Calculated properties

Task: estimate the HSE06 on r2SCAN geometries result for an O atom (bonded to 2 Ga and 1 Zn; 3.30 Å from the defect) at an O vacancy (charge +2; the missing O was bonded to 2 In and 1 Ga; nearest metals In at 2.3 Å, In at 2.3 Å, Ga at 3.2 Å, Ga at 3.3 Å and Ga at 3.3 Å) in amorphous oxide with a metal composition of In:Ga:Zn = 1:1:2 (remark: such values missed their lab check; a learned potential made the glass; includes a lasting rearrangement of the glass).
Answer: ¹⁷O QCC (C_Q) 5.90 MHz

Task: estimate the rev-vdW-DF2//r2SCAN+rVV10 result for the ligand transfer Cl* + Zn(C2H5)2 → C2H5* + ZnCl(C2H5), which hands C2H5 to a top Cu atom (originally bonded to 3 Cl) on CuCl(110) (1.60 nm² cell) (remark: not checked against measurements; the whole slab distorted, so it may not be the real surface).
Answer: binding energy of the reactant on the surface before reaction (negative if bound) -0.61 eV, reaction energy to the adsorbed products, referenced to the separated reactants, excluding desorption -0.15 eV and reaction energy ΔE = E(separated products) − E(separated reactants), lowest-energy surface structure found -0.07 eV

Task: estimate the ωB97X-D3(BJ) result for the product adduct in the gas-phase ligand-exchange reaction of GaF$_{3}$ with In(CH$_{3}$)$_{3}$ to give Ga(CH$_{3}$)F$_{2}$ and In(CH$_{3}$)$_{2}$F (in the singlet electronic state).
Answer: d(Ga–F) for the bond broken by the reaction 1.89 angstrom, Mayer bond order of the Ga–F bond broken in the reaction 0.58, d(In–C) for the bond broken by the reaction 4.73 angstrom, Mayer bond order of the In–C bond broken in the reaction 0.00, gallium–carbon distance for the bond that the reaction forms 1.94 angstrom and Ga-C Mayer bond order (bond formed by the reaction) 1.11

Q: What does PBEsol on HSE06 geometries give for the point defect Mn$_\text{Si}$ in beta-SiC (3C polytype, charge -2, spin 5/2, about Td symmetry, nucleus: Mn with 4 C at 2.06 Å, part of the defect and with the most spin)?
A: The net spin within the atom's Voronoi cell is 3.450 electrons.